compound  space group  system  functional  result
rock salt potassium fluoride  -  +2.4% biaxial strain parallel to (001), zero out-of-plane strain  DFT-r2SCAN  E_strain 4.420 meV/atom; half-trace of the in-plane stress tensor (compression negative) 1.882 GPa
ZnCd3S4  Cm  +1% uniaxial strain along [001]  DFT-PBEsol  E_strain 0.370 meV/atom; axial stress under uniaxial loading (tensile positive) 0.579 GPa
W3MoSe5Te3  Pm  under +1.8% shear between [010] and [001]  PBE+D3(BJ)  E_strain 0.541 meV/atom; shear stress 0.462 GPa
Ti2IrNiSi2  Pmn21  biaxial ε∥ = +3%, (100) plane  CHGNet 0.3.0 (machine-learned potential)  E_strain 8.537 meV/atom; half-trace of the in-plane stress tensor (compression negative) 2.983 GPa